First-principles data

an O vacancy near the interface of amorphous SiO2 on amorphous InGaZnO4, 0.7 Å into the amorphous InGaZnO4 from interface 2 / r²SCAN (remark: one site in one model; one charge is only metastable; the defect moves or rebonds away from this site; a lower structure may be missing; the same calculation in HSE06 missed its lab check) / transition level above valence band of amorphous InGaZnO4 (+2/+1) 3.81 eV